Simulation summary

When interstitial O in a stack with an a-Al2O3 dielectric and W(110) top and bottom electrodes (distance to the outermost electrode plane 1.5 Å, interface 2, sheet density 8.8×10¹³ cm⁻²) is calculated with DFT-HSE06 (remark: one site in one model; unstable Bader basins), the ΔN_Bader of the electrode due to the defect (positive for electrons gained) is -1.13 and the Bader charge of the O atom is -1.39 e.